DFT results

DFT-HSE06 run on CaSr2O3 [#164], (21-32) slab, CaSr2O3-terminated, with CaSr2O3 beneath, from the bulk band edges finished: electron affinity (EA) = -0.20 eV
DFT-r2SCAN run on CdNd2Ge2 [#127], (201) slab, Ge-terminated, with Nd beneath finished: change in distance of the outermost Ge atoms from the slab midplane on relaxation = -0.02 angstrom
DFT-HSE06 run on wurtzite gallium nitride [#186], Va_{N}–Li_{Ga} pair finished: pair binding energy (Li_{Ga}^{0} + Va_{N}^{+} → (Li_{Ga}–Va_{N})^{+}, positive if bound) = 2.78 eV, pair binding energy (Li_{Ga}^{2-} + Va_{N}^{+} → (Li_{Ga}–Va_{N})^{-}, positive if bound) = 1.97 eV
DFT-r2SCAN run on potassium hypophosphite [#15], (010) slab, terminated by 2 H, with K beneath, from the bulk band edges finished: ionization energy = 6.01 eV
r2SCAN+rVV10 with HSE06 band edges run on Al3Ba3As5 [#167], point defect Tm_{Ba}, Wyck. 6a, frac. coords. 0 0 0.25, most defect-favoring growth limit finished: defect formation enthalpy with the Fermi energy at midgap = 1.34 eV
DFT-r2SCAN run on ZnRh2V [#47], (010) slab, Zn-terminated, with V beneath finished: work function φ = 3.48 eV
DFT-HSE06 run on CuAlTeSe [Cc], (11-1) surface, ending in Cu over Se and Cu, from the bulk band edges finished: electron affinity (EA) = 3.38 eV
r2SCAN with HSE06 band edges run on TiScSbO6 [#163], point defect Cr_{Sc}, optimal growth conditions for forming the defect finished: defect formation enthalpy with the Fermi energy at midgap = 0.86 eV
DFT-HSE06 run on ordered Cd0.5Zn0.5Se [#31], point defect Va_{Zn} (remark: further charges may be stable) finished: trap level E_t − E_v (2+/0) = 0.30 eV, trap depth E_c − E_t (2+/0) = 1.54 eV, trap level E_t − E_v (0/−) = 0.60 eV, trap depth E_c − E_t (0/−) = 1.25 eV, trap level E_t − E_v (−/2−) = 0.63 eV, trap depth E_c − E_t (−/2−) = 1.22 eV
DFT-HSE06 run on chromium dinitride [#194], (10-12) slab, CrN2-terminated, with CrN2 beneath, from the bulk band edges finished: electron affinity (EA) = 4.17 eV
r2SCAN with HSE06 band edges run on Al4C2SeS [#82], point defect Mg_{Al} finished: unpaired-electron count n_unp at a net charge of 0 = 1, unpaired-electron count n_unp at a net charge of -1 = 0.00
DFT-r2SCAN run on Cr5UP3 [#11], (10-1) slab, U-terminated, with 2 Cr beneath finished: change in distance of the outermost U atoms from the slab midplane on relaxation = -0.21 angstrom
DFT-r2SCAN run on PtCeBa2O6 [#225], (100) slab, O-terminated, with 2 Ba beneath, from the bulk band edges finished: ionization energy = 3.27 eV
DFT-HSE06 run on InGaZnO4 [P2/m], Sn on In's site next to a vacancy of Zn, an ordered alloy (remark: the host may rearrange around Sn_In–v_Zn(+1); Sn_In–v_Zn can rearrange into a lower defect) finished: metastable trap level E_t − E_v (+/0) = 0.87 eV, metastable trap depth E_c − E_t (+/0) = 2.11 eV
DFT-HSE06 run on Rb2Bi2Se3O9F2 [#8], point defect N_{O}, 2a site at (0.94, 0, 0.42) finished: trap level E_t − E_v (0/−) = 1.51 eV, trap depth E_c − E_t (0/−) = 3.02 eV
r2SCAN with HSE06 band edges run on MoIn6O12 [#148], point defect Cl_{O}, Wyckoff position 18f (0.02, 0.18, 0.88), at the chemical potential limit most favorable to the defect (remark: further charges may be stable) finished: defect formation energy at the valence band maximum (q = +1) = -1.47 eV
DFT-r2SCAN run on InCa4Ge4 [#15], (001) slab, terminated by a half-occupied layer of In, with Ca beneath finished: isotropic surface stress f (tensile positive) = 0.5 N/m
r2SCAN+rVV10 with HSE06 band edges run on Sc2GeSe4 [#227], point defect Mg_{Sc}, optimal growth conditions for forming the defect finished: defect formation energy at the valence band maximum (q = 0) = 0.31 eV, defect formation energy at the valence band maximum (q = -1) = 0.33 eV
DFT-HSE06 run on Cu2Ga2SeS3 [C2], F on Se's site finished: trap level E_t − E_v (+/−) = 1.38 eV, trap depth E_c − E_t (+/−) = 0.56 eV
DD-RSH-CAM run on HgMg2S3 [#43], point defect Li_{Hg} finished: trap level E_t − E_v (+/−) = 1.22 eV, trap depth E_c − E_t (+/−) = 2.27 eV
DFT-r2SCAN run on Sn3PdSr [#107], isolated Cu impurity (remark: it replaces Pd; with a chemical potential of -1.14 eV for the replaced atom) finished: impurity solution energy relative to its pure element = 0.09 eV
r2SCAN+rVV10 with HSE06 band edges run on Hg2P2Se6 [#15], point defect I_{Se}, Wyckoff position 8f (0.21, 0.11, 0.16), at the chemical potential limit most favorable to the defect (remark: further charges may be stable) finished: defect formation energy at the valence band maximum (q = +1) = 0.43 eV, defect formation energy at the valence band maximum (q = 0) = 1.84 eV, defect formation energy at the valence band maximum (q = -1) = 3.07 eV
DFT-HSE06 run on Nb3SI3Br3Cl [#156] finished: calculated bandgap in the monolayer limit = 1.62 eV
r2SCAN with HSE06 band edges run on SrZn2As2O8 [#14], point defect N_{O}, atomic position 4e: 0.28, 0.63, 0.0 finished: trap level E_t − E_v (+/0) = 1.23 eV, trap depth E_c − E_t (+/0) = 3.85 eV, trap level E_t − E_v (0/−) = 2.92 eV, trap depth E_c − E_t (0/−) = 2.16 eV